First-principles data

When AlNiRuMn [No. 216] (+1.5% uniaxial strain parallel to [001]) is calculated with SCAN+rVV10, the average volume per atom is 12.5 A^3/atom.

When SrZnSi [P63/mmc] (on the lattice of BaZnSi) is calculated with PBEsol+U, the DOS within ~0.2 eV of EF is 0.334 states/eV per atom.

We ran r2SCAN on Cd₄MgS₃Te₂ [No. 160] (in the unit cell of MgZn₄S₃Te₂) and found that its computed energy gap is 0.76 eV.

When Cu₂Ti₃AgPt₄ [No. 47] is calculated with EAM (force field), the average volume per atom is 15.1 A^3/atom.

When ZnCoFeV [No. 216] is calculated with LDA, the DOS within ~0.2 eV of EF is 0.306 states/eV per atom and the mean carrier speed at the Fermi energy is 2.008 10⁵ m/s.

When B₅AlN₄As₂ [No. 156] is calculated with WC, the computed energy gap is 0.00 eV.

When InHgCsI₆ [No. 149] is calculated with LDA, the Hill shear modulus is 3.47 GPa, the Hill Young's modulus EH is 9.58 GPa, the C11 is 22.72 GPa, the C12 is 13.01 GPa and the C13 is 11.48 GPa.

When GaAsS₃Se [No. 1] is calculated with SevenNet-l3i5 (machine-learned potential), the K0 is 12 GPa.

As measured, NiTe (NiAs type, P63/mmc) has a density of 8.08 g/cm³ (powder, pycnometry). We ran r2SCAN on NiTe [No. 160] and found that its density is 8.085 g/cc, its average nearest-neighbour interatomic distance is 2.547 Å, its unit-cell parameter a is 10.48 Å, its lattice constant c is 3.623 Å and its ⟨d⟩ from the Ni site to its 7 NNs is 2.582 Å.

We ran PBEsol on Ta₃C₂P [No. 194] and found that its formation enthalpy is -0.76 eV per atom.

We ran SOGGA on GaZnLa₂ [No. 25] and found that its DOS within ~0.2 eV of EF is 0.787 states/eV per atom and its mean carrier speed at the Fermi energy is 2.859 10⁵ m/s.

When Al₂Ga₂PSb₂As [No. 5] is calculated with r2SCAN (remark: doubtful), the average electron effective mass is 0.14 m₀.

Experiment gives AlP (F-43m) a band gap of 2.5 eV (300 K). When wurtzite AlP [No. 186] is calculated with HSE06, the computed energy gap is 2.68 eV.

When ZrCuSn [P-6m2] is calculated with optPBE-vdW, the formation enthalpy is -0.32 eV per atom.

When VRuHfSi₂ [No. 119] is calculated with r2SCAN (remark: doubtful), the K0 is 182 GPa.

We ran HSE12 on GaW₂C [No. 194] (at p = 3 GPa) and found that its average volume per atom is 12.9 A^3/atom.